oxygen interstitial near the heterointerface of an amorphous Al2O3 film on amorphous In3GaZn2O8, 2.3 Å deep into amorphous Al2O3 (interface 1), Q = +2 bonded to 2 O, Q = -2 bonded to 1 Al + 1 In + 1 Zn by hybrid DFT (HSE06) (remark: one site in one model; a metastable level; the defect moves or rebonds away from this site; its depth differs with its charge; this method missed its lab check; includes rebonding) -> mass-weighted displacement ΔQ between the charge states (0/-1) 17.6 amu^½ Å
diamond-cubic Ge, W at a substitutional site, total magnetization (μB): 2 for q = 0, 1 for q = -1 by HISS (remark: the spin is unsure) -> mass-weighted displacement ΔQ between the charge states (0/-1) 1.05 amu^½ Å, largest displacement of an atom between the charge states (0/-1) 0.04 Å